{"compound": "bare (111) face of copper", "system": "reaction [C3H3N2]* + Ru(tmm)(CO)3 → [C3H3N2]Ru(tmm)(CO)2* + CO (Ru(tmm)(CO)3 = tricarbonyl(trimethylenemethane)ruthenium) at a full inhibitor layer of imidazole (bound by imidazole → C3H3N2* + ½ H2; 6.1 per nm²), less one molecule per cell,, 1.48 nm² supercell", "method": "r2SCAN+rVV10", "remark": "not checked against measurements", "ΔEr for forming the adsorbed products from the non-interacting reactants [eV]": 0.67}
{"compound": "bare W(110)", "system": "MoOCl4 adsorbed on a full inhibitor layer of butanethiol (bound by BuSH → C4H9S* + ½ H2; 6.1 per nm²), 1.48 nm² cell", "method": "transition-state theory on rev-vdW-DF2//r2SCAN+rVV10", "remark": "not checked against measurements; each molecule is taken to wait as the bound ion; the adsorbed precursor is ionized, so this holds only at about one per cell; with estimated vibrations", "Arrhenius parameter Ea of molecular desorption at 400 °C [eV]": 1.40, "lg(k_des/s⁻¹), molecular desorption, T = 250 °C": 3.1, "lg(k_des/s⁻¹), molecular desorption, T = 400 °C": 6.1, "lg(k_des/s⁻¹), molecular desorption, T = 550 °C": 8.0}
{"compound": "bare (110) face of molybdenum", "system": "reaction MoCl5 → MoCl4* + Cl* at a full inhibitor layer of benzoic acid (bound by PhCOOH → C7H5O2* + ½ H2; 2.0 per nm²), in-plane cell area 1.54 nm², pressure of the gas 10 Pa", "method": "transition-state theory on r2SCAN+rVV10", "remark": "not checked against measurements; the product can fall back, so it assumes a further step that takes 1 s; with estimated vibrations", "common logarithm of the net per-site reaction rate in s⁻¹ at 250 °C, competition from other reactions ignored": -5.2, "common logarithm of the net per-site reaction rate in s⁻¹ at 400 °C, competition from other reactions ignored": -4.0, "common logarithm of the net per-site reaction rate in s⁻¹ at 550 °C, competition from other reactions ignored": -3.5}
{"compound": "(101) face of α-cristobalite (SiO2) bearing 4.9 single silanol groups per square nanometer", "system": "reaction Ru(tmm)(CO)3 → Ru(tmm)(CO)2* + CO (Ru(tmm)(CO)3 = tricarbonyl(trimethylenemethane)ruthenium) at a full inhibitor layer of (dimethylamino)trimethylsilane (bound by SiMe3(NMe2) + H* → SiC3H9* + C2H7N; 2.5 per nm²), less one molecule per cell,, in-plane cell area 1.63 nm², pressure of the gas 10 Pa", "method": "transition-state theory on r2SCAN+rVV10", "remark": "not checked against measurements; with estimated vibrations", "common logarithm of the net per-site reaction rate in s⁻¹ at 150 °C, competition from other reactions ignored": -14.4, "common logarithm of the net per-site reaction rate in s⁻¹ at 250 °C, competition from other reactions ignored": -11.6, "common logarithm of the net per-site reaction rate in s⁻¹ at 350 °C, competition from other reactions ignored": -9.7}
{"compound": "bare TiN(100)", "system": "reaction Mo(CO)6 → Mo(CO)5* + CO* at a full inhibitor layer of 1-octanethiol (bound by OctSH → C8H17S* + ½ H2; 5.6 per nm²), 1.78 nm² cell, gas at 10 Pa", "method": "transition-state theory on rev-vdW-DF2//r2SCAN+rVV10", "remark": "not checked against measurements; from a constrained structure, not a true saddle; other bonds change too; the final products' energy is unknown; with estimated vibrations", "common logarithm of the net per-site reaction rate in s⁻¹ at 150 °C, competition from other reactions ignored": -106.1, "common logarithm of the net per-site reaction rate in s⁻¹ at 250 °C, competition from other reactions ignored": -86.2, "common logarithm of the net per-site reaction rate in s⁻¹ at 350 °C, competition from other reactions ignored": -72.6}
{"compound": "wurtzite CoO(0001) with 5.7 bridging OH per nm² (a model of native cobalt oxide)", "system": "reaction Mo(C6H6)2 → Mo(C6H6)* + C6H6, 1.40 nm² supercell", "method": "r2SCAN+rVV10", "Mo-O distance of the bond formed in the reaction, in the product geometry [Å]": 2.10}
{"compound": "amorphous HfO2 with 6.7 OH per nm²", "system": "reaction [C7H5O2]* + HfCl4 → Cl* + [C7H5O2]HfCl3* at a full inhibitor layer of benzoic acid (bound by PhCOOH + OH* → C7H5O2* + H2O; 5.0 per nm²), less one molecule per cell,, 1.19 nm² cell", "method": "optB88-vdW//r2SCAN+rVV10", "remark": "not checked against measurements; in the adsorbed product the ligand only bridges to the surface; one patch of a glass that a learned potential made; other bonds change too", "ΔEr for forming the adsorbed products from the non-interacting reactants [eV]": -0.41}
{"compound": "bare (0001) face of ruthenium", "system": "H2 adsorbed on a full inhibitor layer of butanoic acid (bound by nPrCOOH → C4H7O2* + ½ H2; 6.3 per nm²), 1.57 nm² supercell", "method": "optB88-vdW//r2SCAN+rVV10", "remark": "r2SCAN+rVV10 missed its lab check on layers' densities and losses", "adsorption energy for molecular (undissociated) adsorption, negative if favorable [eV]": -0.29}
{"compound": "Cl-passivated Si(100)-2×1 with each dimer atom bonded to one Cl", "system": "reaction Cl* + MoOCl4 → MoOCl5* (bound by one of its O in the place of that Cl), 1.18 nm² supercell", "method": "r2SCAN+rVV10", "Mo–Cl separation at the saddle point for the bond that forms [Å]": 2.74, "O–Si separation at the saddle point for the bond that forms [Å]": 2.17, "dTS(Cl–Si) of the bond cleaved in the reaction [Å]": 2.18, "lower limit on the imaginary-mode wavenumber at the TS [cm-1]": 163}
{"compound": "distorted cubic TaN(100), bare", "system": "reaction HfCpCl3 → Hf(C5H5)Cl2* + Cl* (HfCpCl3 = trichloro(cyclopentadienyl)hafnium), 1.54 nm² supercell", "method": "rev-vdW-DF2//r2SCAN+rVV10", "remark": "not checked against measurements; a structure isn't fully relaxed; its electronic state is in doubt; the ideal slab's distortion is peculiar to this cell", "reaction energy to the adsorbed products relative to the separated reactants (annealed surface) [eV]": -2.98}
{"compound": "NH2/NH-terminated amorphous Si3N4 (4.3 NH2/nm², 4.3 NH/nm²)", "system": "reaction C8H18O3P* + H2O → OctPO3H2 + OH* at a full inhibitor layer of octylphosphonic acid (bound by OctPO3H2 + NH2* → PC8H18O3* + NH3; 4.3 per nm²), 1.16 nm² supercell", "method": "r2SCAN+rVV10", "remark": "its edge-sharing tetrahedra may be unusually reactive; one patch of a glass that a learned potential made; the slab has a lower form", "H-N distance of the bond formed in the reaction, in the product geometry [Å]": 1.01, "O-Si distance of the bond formed in the reaction, in the product geometry [Å]": 1.63}
{"compound": "amorphous Al2O3 surface with 7.2 F atoms per nm²", "system": "reaction F* + MoCl5 → Cl* + MoFCl4, in-plane cell area 1.11 nm², pressure of the gas 10 Pa", "method": "transition-state theory on r2SCAN+rVV10", "remark": "this method missed its lab check on sticking probabilities; includes a rearrangement of the surface; one patch of a glass that a learned potential made; other bonds change too; the adsorbed molecule has a nearly broken bond; the product can fall back, so it assumes a further step that takes 1 s; the slab has a lower form; with estimated vibrations", "common logarithm of the net per-site reaction rate in s⁻¹ at 150 °C, competition from other reactions ignored": -0.1, "common logarithm of the net per-site reaction rate in s⁻¹ at 250 °C, competition from other reactions ignored": 0.0, "common logarithm of the net per-site reaction rate in s⁻¹ at 350 °C, competition from other reactions ignored": -1.4, "common logarithm of the net per-site reaction rate in s⁻¹ at 450 °C, competition from other reactions ignored": -3.0}
{"compound": "bare Ru(0001) versus chlorinated monoclinic HfO2(-111), with 2.3 terminal Cl and 6.9 bridging Cl per nm²", "system": "initial uptake of RuO4 with no inhibitor, precursor pressure of 10 Pa", "method": "transition-state theory on r2SCAN+rVV10 (no better than guessing on published processes)", "remark": "this method missed its lab check on sticking probabilities; first steps on ideal surfaces, not a film's selectivity; the limits are for a further step that takes 1 s or no time; this approach missed its lab check on selectivity; uptake on Ru(0001) may be too high", "lower limit of log10 of the uptake rate on Ru(0001) over that on chlorinated HfO2 (150 °C)": 14.4, "lower limit of log10 of the uptake rate on Ru(0001) over that on chlorinated HfO2 (250 °C)": 12.4, "lower limit of log10 of the uptake rate on Ru(0001) over that on chlorinated HfO2 (350 °C)": 11.1, "upper limit of log10 of the uptake rate on Ru(0001) over that on chlorinated HfO2 (150 °C)": 24.4, "upper limit of log10 of the uptake rate on Ru(0001) over that on chlorinated HfO2 (250 °C)": 22.9, "upper limit of log10 of the uptake rate on Ru(0001) over that on chlorinated HfO2 (350 °C)": 21.8}
{"compound": "amorphous Si2N2O with 1.7 NH2, 3.4 OH and 3.4 NH per nm²", "system": "reaction O-H* + Mo(PhEt)2 → O-Mo(PhEt)(PhEt·H)* (Mo(PhEt)2 = bis(ethylbenzene)molybdenum), 1.18 nm² cell", "method": "rev-vdW-DF2//r2SCAN+rVV10", "remark": "not checked against measurements; its edge-sharing tetrahedra may be unusually reactive; one patch of a glass that a learned potential made; the slab has a lower form", "ΔEr for forming the adsorbed products from the non-interacting reactants [eV]": -0.07}